First-principles data

CH3Cl adsorbed on Ni-terminated δ-Ni2Si(100) (axes b < a < c) by RPBE//rev-vdW-DF2 (remark: the same calculation in rev-vdW-DF2 missed its lab check) -> adsorption energy (negative if bound) -0.24 eV, formation energy (against CH4(g), HCl(g) and H2(g)) 0.70 eV
aqueous cleavage of the Si-O bond of Si(OH)2(O⁻)-OSiH3 (a cluster model of SiO2 in an alkali) by water (helped by H3PO4), extra explicit waters: 3, etchant: 1 M, mechanism: associative by ωB97M-V/C-PCM//B3LYP-D4 (remark: this method missed its lab check) -> Gibbs energy of the reactant complex relative to the separated reactants (25 °C) -73.7 kJ/mol, Gibbs energy of the first transition state relative to the separated reactants (Si-O forms, 25 °C) -23.8 kJ/mol, Gibbs energy of the first intermediate relative to the separated reactants (adduct, 25 °C) -30.0 kJ/mol, Gibbs energy of the second intermediate relative to the separated reactants (adduct, 25 °C) -26.5 kJ/mol, Gibbs energy of the third intermediate relative to the separated reactants (adduct, 25 °C) -16.7 kJ/mol, Gibbs energy of the fourth transition state relative to the separated reactants (Si-O breaks, 25 °C) -13.7 kJ/mol
CH3CH(CH2)CH3* → CH3CH(CH)CH3* + H* on Al/Ni-terminated NiAl(110) by rev-vdW-DF2 (remark: not checked against measurements) -> reaction energy (each species adsorbed separately) 0.29 eV
orthorhombic Hf0.5Zr0.5O2 between W(001) electrodes with 6.0 more O per nm², O atom (bonded to 2 Zr at 2.10 to 2.33 Å and 2 Hf at 2.15 to 2.20 Å; 4.1 Å into the orthorhombic Hf0.5Zr0.5O2 from the electrode's outer plane that the polarization points towards) in a stack by r²SCAN (remark: one small model of the interface; the stack has a lower, rebuilt form) -> Bader charge of O (ground state) -1.37 e, gain of electrons on the atom with a core hole (in the bands within about 1 eV of the Fermi level) 0.00
O vacancy with added F near the interface of Al2O3 on Al0.25Ga0.75N(0001), 0.8 Å inside the a-Al2O3 layer, measured from interface 1 with the Ga-face (0001) of Al0.25Ga0.75N by r²SCAN (remark: one site in one model; a nearby site is lower; a lower state of another sort isn't counted; a lower structure may be missing; not checked against measurements) -> binding energy (positive if bound) relative to interstitial F 5.2 Å into the amorphous Al2O3 (Fermi level at the VBM of Al0.25Ga0.75N) 2.31 eV, binding energy (positive if bound) relative to interstitial F 5.2 Å into the amorphous Al2O3 (Fermi level at mid-gap of Al0.25Ga0.75N) 2.31 eV
Cl/Cu(110) at a coverage of 8.4 atoms/nm², recoil ejection of Cl from the surface, single trajectory, topmost Cl bonded to 2 Cu atoms of the slab and given 4.011 eV of kinetic energy along the outward normal, 0.72 nm² supercell, T = 0 K by r2SCAN molecular dynamics -> force pulling the Cl back (at 13.13 fs) 2.22 eV/Å, force pulling the Cl back (at 24.88 fs) 1.93 eV/Å, force pulling the Cl back (at 42.28 fs) 1.28 eV/Å, force pulling the Cl back (at 64.49 fs) 0.74 eV/Å
low-density amorphous InGaZnO4 (4.75 g/cm³), Zn atom (bonded to 4 O; 2.75 Å from the defect) at interstitial H (charge -1; as H on metal; nearest metals Ga at 1.6 Å, In at 2.6 Å, Zn at 2.7 Å, In at 3.4 Å and Ga at 3.6 Å) by HSE06 on r2SCAN geometries (remark: such values missed their lab check; a learned potential made the glass; usually not the lowest form at this charge) -> quadrupole coupling C_Q of ⁶⁷Zn -11.8 MHz
Ru (P63/mmc, no. 194), C–vacancy complex by r²SCAN (remark: not checked against measurements) -> log10 of the vacancies per host atom needed to trap half of the C (100 °C) -13.9, log10 of the vacancies per host atom needed to trap half of the C (400 °C) -8.2, log10 of the vacancies per host atom needed to trap half of the C (800 °C) -5.5
Re(OH)2⁻ formation through loss of neutral OH in DEA to gaseous Re(OH)3 by r2SCAN-D4//ωB97X-D3(BJ) (remark: not checked against measurements) -> thermochemical threshold energy at 0 K 3.59 eV
the reaction RhCl(PF3)2* + Zn* → Rh(PF3)2* + ZnCl* on Rh(111) by RPBE//rev-vdW-DF2 (remark: the saddle is only one stage's, and another may be higher; DFT didn't follow the whole path; the top lies below the separated reactants or products) -> activation barrier from the separately adsorbed reactants -0.06 eV
gas-phase reaction Ru(cyclo[CHCHCHCHN])(EtCp) + Si(NH2)4 → Ru(EtCp)(NH2) + Si(NH2)3(cyclo[NCHCHCHCH]), second reactant: a molecular model of an amino group; surface modeled: silicon nitride by transition-state theory with Eckart tunneling on r2SCAN-D4//ωB97X-D3(BJ) (remark: not checked against measurements; in ωB97M-V at 300 °C it's limited by the products' separation, so only an upper bound) -> log10 of the rate constant in cm³ molecule⁻¹ s⁻¹ (100 °C, high-pressure limit) -33.1, log10 of the rate constant in cm³ molecule⁻¹ s⁻¹ (200 °C, high-pressure limit) -27.8, log10 of the rate constant in cm³ molecule⁻¹ s⁻¹ (300 °C, high-pressure limit) -24.5, log10 of the rate constant in cm³ molecule⁻¹ s⁻¹ (400 °C, high-pressure limit) -22.9
(10-10) slab in vacuum with 6 cation layers cleaved from bulk wurtzite ZnO (space group P6_3mc), unpassivated by r2SCAN on r2SCAN+rVV10 geometries (remark: not checked against measurements) -> surface energy (mean of both faces) 1.1 J/m², energy relative to the bulk wurtzite (P63mc) phase 195.3 meV per cation, magnitude of the difference between its faces' vacuum levels 0.01 eV
AlEt3 adsorbed on hydroxylated hexagonal La2O3(0001), with 10.0 OH per nm², non-dissociative adsorption, θ = 0.83 nm⁻² by ωB97M-V//r2SCAN+rVV10 (remark: not checked against measurements; one of several forms of this termination; counts from the monomer, though the vapour can be largely dimers; the surface is metastable, as it has a lower form) -> adsorption energy (negative if bound) -2.45 eV
a-In–Ga–Zn–O with cation ratio In:Ga:Zn = 10:1:1, In atom (bonded to 5 O; 3.22 Å from the defect) at an O vacancy holding one H (charge +1; as H on metal; the missing O was bonded to 4 In; nearest metals In at 2.2 Å, In at 2.2 Å, In at 2.3 Å, In at 2.3 Å and In at 3.4 Å) by HSE06 on r2SCAN geometries (remark: such values missed their lab check, which had only other elements; a learned potential made the glass) -> quadrupole coupling C_Q of ¹¹⁵In 203 MHz
reactant complex (RC) for the ligand-exchange reaction MoO2I2 + BH3 → MoH(O)2I + BH2I in the gas phase, 2S+1 = 1 by PBE0-D3(BJ)//ωB97X-D3(BJ) (remark: not checked against measurements) -> enthalpy at 298 K relative to the separated reactants -101.8 kJ/mol
the reaction NO* → N* + O* on Co/Si-terminated CoSi(100) by RPBE//rev-vdW-DF2 (remark: not checked against measurements) -> reaction energy (each species adsorbed separately) -0.88 eV
fluorinated monoclinic HfO2(-111), with 18.3 F per nm², ligand transfer F* + Al(C2H5)3 → C2H5* + AlF(C2H5)2, which hands C2H5 to a top Hf atom (originally bonded to 5 F and 3 O), 1.31 nm² cell by rev-vdW-DF2//r2SCAN+rVV10 (remark: not checked against measurements; the starting site has a lower form; the surface is metastable, as it has a lower form) -> adsorption energy before reaction (negative if bound) -0.75 eV, reaction energy (from the separated reactants to the separated products) 0.16 eV, reaction energy (from the separated reactants to the adsorbed products, before desorption) -1.45 eV, desorption energy of the gaseous product 1.61 eV
interstitial F at the metastable form of the Σ5 (310)[001] symmetric tilt grain boundary in θ-CuAl2, one solute atom per 0.91 nm² by PBEsol (remark: not checked against measurements) -> Rice-Wang change in the work of separation per solute atom (negative if embrittling) (solute left where the cleavage finds it) -0.58 eV
F-terminated Si(100)-(2×1) (one F per dimer atom), etch step (*Si)2(*SiF)Si• + CH3Cl(g) → (*Si)2(*SiF)SiCl + CH3(g) (the dangling bond taking Cl from CH3Cl), 1.18 nm² surface cell by transition-state theory on HSE06-D3(BJ)//r2SCAN+rVV10 with a ωB97M-V cluster correction (remark: r2SCAN+rVV10 missed its lab check on barriers; semilocal DFT tends to lower or remove radicals' barriers) -> log10 of the rate of crossing the barrier in s⁻¹ (from the gas at 1 Torr, per free site, 25 °C) -0.8, log10 of the rate of crossing the barrier in s⁻¹ (from the gas at 1 Torr, per free site, 250 °C) 1.1, log10 of the rate of crossing the barrier in s⁻¹ (from the gas at 1 Torr, per free site, 600 °C) 2.3, log10 of the rate constant of crossing the barrier in s⁻¹ (from the adsorbed state, 25 °C) 3.8, log10 of the rate constant of crossing the barrier in s⁻¹ (from the adsorbed state, 250 °C) 7.7, log10 of the rate constant of crossing the barrier in s⁻¹ (from the adsorbed state, 600 °C) 9.9
amorphous In-Ga-Zn oxide (In:Ga:Zn = 1:3:6), Zn atom (neighbours O at 1.85, 1.89 and 1.95 Å; nearest metal Zn at 2.57 Å; 2.62 Å from the defect) at an O vacancy (charge +2; the missing O was bonded to 1 Ga and 3 Zn; nearest metals Zn at 2.1 Å, Ga at 2.3 Å, Zn at 2.5 Å, Zn at 2.6 Å and Zn at 3.1 Å) by HSE06 ΔSCF on r2SCAN geometries (remark: not checked against measurements; a learned potential made the glass; includes a lasting rearrangement of the glass; without the cell's charged background, about 0.2 eV higher per unit of positive charge) -> core-level Zn 2p binding-energy shift (relative to its element's mean in the defect-free film) 0.63 eV
gas-phase reaction NbBr3 → NbBr2 + Br by RPBE//PBE0-D3(BJ) (remark: not checked against measurements) -> reaction enthalpy at 298 K 344.0 kJ/mol
amorphous In-Ga-Zn oxide (In:Ga:Zn = 1:3:2), Zn atom (neighbours O at 1.93, 1.99, 1.99, 2.12 and 2.45 Å; nearest metal Zn at 2.86 Å; 5.49 Å from the defect) at an O vacancy holding one H (charge 0; as H on metal; the missing O was bonded to 1 In and 3 Ga; nearest metals Ga at 1.7 Å, In at 2.2 Å, Ga at 2.3 Å, Ga at 2.4 Å and Ga at 3.0 Å) by r²SCAN (remark: not checked against measurements; a learned potential made the glass; the isotropic part lacks core polarization; this form is never the stable one in HSE06) -> isotropic ⁶⁷Zn hyperfine coupling 7.5 MHz, principal ⁶⁷Zn hyperfine value (smallest in size) 6.9 MHz, principal ⁶⁷Zn hyperfine value (middle in size) 7.0 MHz, principal ⁶⁷Zn hyperfine value (largest in size) 8.5 MHz
Si0.5Ge0.5(100)-(2×1), with one H on each dimer atom, C atom (in C5H9O2; bonded to H, O and 2 C) of reacted acetylacetone (enol) (turned into C5H9O2 (with H from the slab, on Si)), coverage 0.82 per nm² by r2SCAN ΔSCF on r2SCAN+rVV10 geometries (remark: one random arrangement of the alloy; other products may be lower) -> core-level C 1s binding energy (from the vacuum level of the adsorbate-free surface, calibrated to one measured line) 290.95 eV
the gas-phase dissociative electron attachment e⁻ + CuCl(PF3) → Cu(PF3) + Cl⁻ by r2SCAN-D4//ωB97X-D3(BJ) (remark: not checked against measurements) -> thermochemical threshold energy at 0 K 1.49 eV
gas-phase reaction IrCp(cod) + NH3 → Ir(NH2)(cod) + CpH, cod: 1,5-cyclooctadiene by r2SCAN-D4//PBE0-D3(BJ) (remark: not checked against measurements; a species has a lower, rearranged form) -> reaction enthalpy at 298 K 208.2 kJ/mol
antipolar orthorhombic (Pbca) HfO2 with Zr on 25% of the cation sites, with the dopants filling adjacent cation planes in turn, normal to the polar phase's a axis, relaxed lattice, Hf24Zr8O64 simulation cell by PBEsol (remark: not checked against measurements) -> energy relative to the polar Pca21 phase -15.4 meV per formula unit
gas-phase ion-pair formation e⁻ + Zr(CF3)(OMe)3 → Zr(CF3)(OMe)2⁺ (rearranged) + OCH3⁻ + e⁻ by B2GP-PLYP-D3(BJ)//ωB97X-D3(BJ) (remark: not checked against measurements) -> thermochemical threshold energy at 0 K 8.55 eV
gaseous Ta(NMe2)5, name: pentakis(dimethylamido)tantalum (PDMAT) by r2SCAN-D4//ωB97X-D3(BJ) (remark: not checked against measurements) -> vertical ionization energy 6.39 eV, adiabatic ionization energy 5.96 eV
reaction N2* → 2 N* on Mo/N-terminated β-Mo2N(001) by RPBE//rev-vdW-DF2 (remark: not checked against measurements) -> reaction energy (each species adsorbed separately) -1.05 eV
one Sn atom replacing one Si atom 3.1 Å under the Si-terminated (111) face of TiSi2 in the C54 structure, shortest axis a, longest axis c by r2SCAN+rVV10 on rescaled rev-vdW-DF2 geometries (remark: the same calculation in rev-vdW-DF2 missed its lab check on pure metals; the clean surface is partly reconstructed) -> substitution energy (Sn taken from solid α-Sn, Si returned to solid Si) 1.27 eV, segregation energy (from the like site 4.4 Å deep, negative if this site is favored) -0.08 eV
CuAl (C2/m, no. 12), vacancies created by randomly removing Cu atoms, c = 6.0/100 per lattice site, or 12% relative to Cu sites only, static ions, directional average by r2SCAN + Kubo-Greenwood on PBEsol geometries (remark: not checked against measurements; over 15% unsure, as the sampled cells differ) -> residual resistivity 15.1 μΩ cm, residual resistivity per defect concentration 2.5 μΩ cm per % of sites
N at the Σ5 (001) twist GB in fcc Ir, 1 solute atom per 0.74 nm² by RPBE (remark: only its sign in r2SCAN was checked against measurements) -> Rice-Wang change in the work of separation per solute atom (negative if embrittling) (solute at its most stable site on either fracture surface) -2.08 eV